NdIr$_2$B$_2$ [#70] / r²SCAN / Bader volume averaged over Nd sites: 18.6 Å^3 / Bader volume averaged over Ir sites: 19.7 Å^3 / Bader volume averaged over B sites: 8.5 Å^3
La$_3$Tl$_2$Sn$_5$ [#65] / r²SCAN / Bader volume averaged over La sites: 24.1 Å^3 / Bader volume averaged over Tl sites: 29.3 Å^3 / Bader volume averaged over Sn sites: 32.2 Å^3
Na3Pr2TbTe6 [C2/m] / r²SCAN+rVV10 / Bader volume averaged over Na sites: 10.2 Å^3 / Bader volume averaged over Pr sites: 22.0 Å^3 / Bader volume averaged over Tb sites: 18.5 Å^3 / Bader volume averaged over Te sites: 49.7 Å^3
TaMoZn4 [F-43m] / r²SCAN / Bader volume averaged over Ta sites: 16.1 Å^3 / Bader volume averaged over Mo sites: 17.6 Å^3 / Bader volume averaged over Zn sites: 12.7 Å^3